| formula | symmetry | case | method | remark | result | lab value |
|---|---|---|---|---|---|---|
| wurtzite ZnO | P63mc | -2.4% biaxial strain in the (10-10) plane | SCAN+rVV10 | - | electron effective mass 0.18 m_0 | unstrained ZnO (hexagonal (C6v), P63mc): electron mass 0.28 m_e (single crystal) |
| InPd₃Sn₂ | P4mm | - | vdW-DF-C09 | doubtful: it includes the strain energy of another functional's geometry | ΔHf -0.39 eV atom⁻¹ | - |
| ordered In₀.₇₅Ga₀.₂₅Te₀.₅S₀.₅ | F222 | at 3 GPa | WC | doubtful: the k-mesh, or the interpolation on it, may be too coarse | volume per atom 24.9 A^3/atom | - |
| Al₆CoRh | R3m | - | SevenNet-0 (machine-learned potential) | - | B0 93 GPa | - |
| NaRbSe₂Zn | C2/c | on the lattice of RbNaZnS2 | hybrid DFT (HSE06) | - | calculated electronic band gap 3.23 eV | - |
| NiPd₄RuSi₃ | Amm2 | - | MACE-MPA-0 (machine-learned potential) | - | volume per atom 13.6 A^3/atom | - |
| MnCuNi2Al4 | P4/mmm | - | HISS | - | net spin moment 0.42 Bohr magnetons per atom | - |
| Zr3TiSe2Te6 | P2/m | - | hybrid DFT (HSE06) | doubtful: it includes the strain energy of another functional's geometry | ΔHf -1.12 eV atom⁻¹ | - |
| In₂S₂Se₃Zn₂ | P3̄m1 | - | rev-vdW-DF2 | - | lowest optical phonon frequency at Γ (imaginary shown as negative) -84.09 cm-1 | - |
| MgZnSe2 | P4/mmm | - | DFT (PBEsol) | without LO-TO splitting | highest optical phonon frequency at Γ 238 cm-1 | - |
| CdO₆PbZn₃ | R3m | - | DFT (PBEsol) | - | ΔHf -1.16 eV atom⁻¹ | - |
| cesium lead iodide dibromide (CsPbIBr₂) | Cmc2₁ | - | hybrid DFT (HSE06) | - | ΔHf -1.37 eV atom⁻¹ | - |
| Pt3S2Se2Te2 | P3m1 | - | r2SCAN+D3(BJ) | - | mean density of states in a window of roughly ±0.2 eV centred on EF 0.344 states/eV per atom | - |
| ordered Zn₀.₅Hg₀.₅S₀.₇₅Te₀.₂₅ | Pmmm | - | DFT (r2SCAN) | - | ΔHf -0.18 eV atom⁻¹ | - |
| O₄Rb₃Sb | Imm2 | on the lattice of Cs3SbO4 | hybrid DFT (HSE06) | doubtful: a label or description may not fit the structure that was computed | average first-shell bond length around the Rb site 3.217 Å | - |
| C₁₄H₁₂O₈S₄ | P1̄ | +2% biaxial strain in the (001) plane | HSE06+D3 | - | maximum first-shell bond length around carbon 1.485 Å | - |
| tetragonal calcium titanium oxide | - | -2.25% uniaxial strain along [001] | hybrid DFT (HSE06) | - | a 5.400 Å; c lattice constant 7.580 Å; D_calc 4.085 g/cm³; average nearest-neighbor distance 2.022 Å; smallest first-neighbour distance of oxygen 1.895 Å; maximum first-shell bond length around oxygen 1.952 Å | unstrained CaTiO3 (orthorhombic phase II, Pnma): density 4.1 g/cm³ (298 K); unstrained CaTiO3 (tetragonal I4/mcm): a = 5.498, c = 7.783 Å (high-temperature phase, above 1498 K transition) |
| Cd₂MgS₆Zn₃ | P3m1 | +2% biaxial strain in the (11-20) plane | DFT (PBEsol) | - | volume per atom 22.0 A^3/atom | - |
| Ni₁₃Pd₃ | P6̄m2 | - | SOGGA | - | mean density of states in a window of roughly ±0.4 eV centred on EF 1.582 states/eV per atom; electron spin polarization in an energy window around EF -63.61 %; maximum site-projected spin moment 0.695 μ_B | - |
| manganese tetraboride (MnB₄) | Immm | +1.2% biaxial strain in the (100) plane | DFT (PBEsol) | - | maximum first-shell bond length around boron 2.185 Å; strain perpendicular to the (100) plane -0.510 % | - |
| BrEu₂P | R3̄m | +2% uniaxial strain along [11-20], other dimensions held | DFT (PBEsol) | doubtful: the average over energy may be far from the value at the Fermi level itself, and can even change the other way | mean density of states in a window of roughly ±0.2 eV centred on EF 2.693 states/eV per atom | - |
| Cd₄PbTe₅ | R3m | - | DFT (PBEsol) | - | ΔHf -0.31 eV atom⁻¹ | - |
| Ca2MgAg4Cd3 | P-4m2 | - | PBEsol+D3(BJ) | doubtful: it includes the strain energy of another functional's geometry | ΔHf -0.14 eV atom⁻¹ | - |
| Al₃Fe₂Mn | Cmmm | - | OFR2 | - | calculated electronic band gap 0.00 eV | - |